Calculated properties

MgPt2Al (P4/mmm), (110) surface, 10.2 Å film by r²SCAN+SOC => work function 4.53 eV
Mn2Fe2PdNi3(110) slab (P4/mmm), 9.3-Å-thick slab by DFT-r2SCAN => work function 4.48 eV
Ti2Mo3Si4(100) slab (P2_1/c), 12.3-Å-thick slab by DFT-PBEsol => work function 4.75 eV
V10Mn(100) slab (C2/m), 20.6-Å-thick slab by DFT-r2SCAN => work function 3.86 eV
SnSi8C(11-20) slab (R3m), 5.6-Å-thick slab by DFT-PBEsol => work function 4.57 eV
CoGaGe, (110) surface slab, approximately 10 Å thick, indexed in the ordered unit cell, with Fe on the outermost Co sites by AM05 => work function 4.38 eV
Rh4Co(11-20) slab (R-3m), 7.9-Å-thick slab by DFT (LDA) => work function 4.79 eV
rock-salt gallium phosphide(001) slab (Fm-3m), 12.7-Å-thick slab by DFT-r2SCAN => work function 4.87 eV [observed: GaP (F-43m): work function 4.7 eV]
La3BiS2(11-20) slab (P-3m1), 8.6-Å-thick slab by DFT-PBEsol => work function 2.94 eV
CoNi3Cu2 (P4mm), (110) surface, 3.5 Å film by r²SCAN+rVV10 => work function 4.88 eV
Ni (Fm-3m), (111) surface, 18.0 Å film by DFT-PBEsol => work function 5.21 eV [observed: work function 5.2 eV ((111) face)]
NiCu2Zn3(110) slab (P4/mmm), 7.5-Å-thick slab by DFT-PBEsol => work function 4.52 eV
VMo8(100) slab (I4/mmm), 9.3-Å-thick slab by DFT-HSE06 => work function 3.81 eV
Hf3RuZn2 (P4/mmm), (110) surface, 4.6 Å film by r²SCAN+SOC => work function 4.21 eV
Ti3NbFe2(110) slab (P4/mmm), 10.4-Å-thick slab by DFT (LDA) => work function 4.46 eV
Ca2MgPt2, (100) surface slab, approximately 9 Å thick, with Cd on the outermost Ca sites by optB88-vdW => work function 3.69 eV
WRhPt(100) slab (I4mm), 4.1-Å-thick slab by MS-PBEl => work function 4.49 eV
Fe3CoNi(11-20) slab (R3m), 7.4-Å-thick slab by DFT-PBEsol (remark: not the ground state) => work function 4.21 eV
Mg4CuGa(001) slab (C2/c), 9.5-Å-thick slab by SG4 => work function 3.61 eV
Ti4FeNi, (110) film, about 8 Å thick, with Co for the outermost Fe by DFT-PBEsol => work function 4.09 eV
Sc4InAl, (11-20) film, about 7 Å thick by vdW-DF3-opt2 => work function 4.04 eV
Ag4Cu (I4/m), (101) surface, 10.0 Å film by vdW-DF-C09 => work function 4.05 eV
SrNi2Ga2(100) slab (P4/nmm), 4.2-Å-thick slab by DFT-PBEsol => work function 2.38 eV
Zr3Ta2C5, (100) surface slab, thickness ≈ 14 Å, indexed as {211} in the underlying cubic cell by DFT-PBEsol => work function 4.57 eV
Zr2TaSi2(100) slab (P4/mbm), 10.2-Å-thick slab by vdW-DF-C09 => work function 3.47 eV
ordered MoGe0.5Si1.5(110) slab (P4mm), 9.1-Å-thick slab by rev-vdW-DF2 => work function 4.45 eV
9R copper(10-11) slab, 10.8-Å-thick slab by OFR2 => work function 4.70 eV [observed: Cu (fcc, Fm-3m): work function 4.65 eV (polycrystal, photoelectric)]
Mo4Cr(110) slab (I4/m), 9.7-Å-thick slab by DFT-r2SCAN => work function 3.99 eV
Sc3As2Se(100) slab (Immm), 7.6-Å-thick slab by optB88-vdW => work function 3.63 eV
PtAu8(001) slab (I4/mmm), 6.1-Å-thick slab by DFT-PBEsol (remark: doubtful) => work function 5.34 eV
ordered Ta0.2Nb0.8(001) slab (I4/m), 6.5-Å-thick slab by DFT-r2SCAN => work function 3.56 eV
Ti2MoGe2 (P4/mbm), (100) surface, 13.2 Å film by DFT (LDA) => work function 4.19 eV